Crystal	Symmetry	Method	Result
Er1 Mn1 Ni4	F4̄3m	DFT (r2SCAN)	intensity reflection coefficient at 450 nm 54 %; intensity reflection coefficient at 550 nm 65 %; intensity reflection coefficient at 633 nm 68 %; intensity reflection coefficient at 650 nm 68 %
Bi1 S8 Tl4 Y3	R3̄m	r²SCAN+rVV10	volume 26 Å³ per atom
Au2 P1 Rb1 S4	I222	r²SCAN+rVV10	valence-band separation Ev1 − Ev2 0.56 eV
dichromium nitride	P2₁/c	DFT (r2SCAN)	chromium electric field gradient (Vzz) 3.37 ×10²¹ V/m²; Cr quadrupolar asymmetry parameter ηQ 0.54; magnitude of the Cr quadrupole coupling constant 12.2 MHz; maximum chromium nuclear quadrupole resonance (NQR) frequency 6.41 MHz; nitrogen electric field gradient (Vzz) 0.92 ×10²¹ V/m²; N quadrupolar asymmetry parameter ηQ 0.74